At the ωB97M-V//ωB97X-D3(BJ) level, the gas-phase dissociative ionization e⁻ + SiHMe2Cl → SiHMe2 + Cl⁺ + 2 e⁻ (remark: not checked against measurements) shows an E_th (thermochemical, 0 K) of 18.01 eV.